The (11-20) surface of Y3CuSnS7 (P63) (ending in half a plane of Cu2Sn2S2 over YS2) was studied in r2SCAN, where its position of filled surface states above the valence band edge equals 0.43 eV and its direction-averaged surface stress (tensile positive) equals 0.0 N/m. Within r²SCAN with HSE06 band edges, V_Mg in strontium magnesium nitride SrMg2N2 (P-3m1, No. 164) (defect formation energy minimized over growth conditions) is found to have a formation energy (E_F = E_g/2) of 2.04 eV. The (C_N–V_B) defect complex in cubic BN was studied in HSE06 (remark: C_N–v_B(+1) can rearrange into a lower defect; C_N–v_B can rearrange into a lower defect), where its spin magnetic moment in the +1 charge state equals 1 Bohr magnetons. B hopping between interstitial positions in zircon-type HfSiO4 (charge state +3) was studied in r2SCAN (remark: this method missed its lab check), where its E_mig for diffusion along [0 0 1] equals 0.54 eV. Neutral v_V in titanium vanadium carbide Ti2V2C3 (C2/m, No. 12) (vanadium chemical potential at its upper limit) was studied in r2SCAN, where its formation energy before geometry optimization equals 5.12 eV and its ΔM_net equals 0.0 Bohr magnetons. C14H6Ag2N2NiO10 (P-1, No. 2) was studied in r²SCAN+rVV10, where its shortest C–H bond length equals 1.08 Å, its shortest C–O bond length equals 1.25 Å, its shortest O–N bond length equals 1.33 Å, its shortest C–N bond length equals 1.35 Å, its shortest Ni–O bond length equals 1.97 Å and its shortest Ag–O bond length equals 2.22 Å. Within r2SCAN, the (101) surface of Bi2FeO6 (P42/mnm) (ending in O over FeO) is found to have a WF of 6.54 eV. Within r²SCAN+rVV10 with HSE06 band edges, interstitial S in Sr3TeS2 (Immm) (in the growth that favours it most) is found to have an E_f(q = +2, E_F = E_VBM) of 1.85 eV, an E_f(q = +1, E_F = E_VBM) of 1.82 eV, an E_f(q = 0, E_F = E_VBM) of 1.67 eV and an E_f(q = -2, E_F = E_VBM) of 6.16 eV. The (P_C–P_Si) defect complex in 4H-SiC was studied in HSE06 (remark: shallow levels aren't counted), where its q_max (most positive stable charge) equals 2 e and its lowest stable net charge equals 0 e. Within r2SCAN, the (001) face of indium aluminum phosphide InAlP2 (P-4m2, No. 115) (a half layer of In termination above P, from the bulk band edges) is found to have a VBM depth below vacuum of 4.98 eV. Within r²SCAN with HSE06 band edges, H_i in Y2O2(O2) (C2/m, No. 12) (remark: further charges may be stable) is found to have a (+/-) charge transition level above the VBM of 2.21 eV and a (+/-) charge transition level below the CBM of 3.53 eV. Within r²SCAN with HSE06 band edges, P_Si in La4Si2O7Se3 (I4_1/amd, No. 141) is found to have a (+/-) charge transition level above the VBM of 2.54 eV and a (+/-) charge transition level below the CBM of 0.79 eV. Within r2SCAN, the (100) face of Heusler Ni2ZrAl (ZrAl termination above 2 Ni) is found to have a WF of 3.82 eV. V_Cl in cesium lithium scandium chloride Cs2LiScCl6 (R-3m, No. 166) (Wyckoff position 18h (0.16, 0.84, 0.46), at the chemical potential limit most favourable to the defect) was studied in r²SCAN+rVV10 with HSE06 band edges, where its E_f(q = +1, E_F = E_VBM) equals -3.65 eV and its E_f(q = 0, E_F = E_VBM) equals 0.93 eV. A random alloy of Mg1.476Mn0.524Si (Fm-3m) was studied in r2SCAN, where its mean absolute spin magnetic moment within Mn atomic spheres equals 4.06 Bohr magnetons. Neutral V_Mo in tungsten molybdenum selenide W7MoSe16 (P-6m2, No. 187) (molybdenum chemical potential at its upper limit) was studied in r²SCAN+rVV10, where its ΔM_net equals 0.0 Bohr magnetons.